[HSE06] CuCo₂Ti₂ in #127: theoretical band gap = 0.00 eV
[HSE06] CdHg3ZnTe5 in Imm2: theoretical band gap = 0.52 eV
[PBEsol+DMFT] Mn₃Ba₂As₂O₂ in #139, (100)-oriented surface, 5.9 Å slab (remark: not the ground state): theoretical band gap = 0.00 eV
[r²SCAN+rVV10] zirconium pentatelluride in #63: theoretical band gap = 0.00 eV [experiment: optical gap 0.03 eV (single crystal, 3e+16 carriers per cm³, low-carrier sample A, absorption onset well above the 6 meV band gap, optical conductivity)]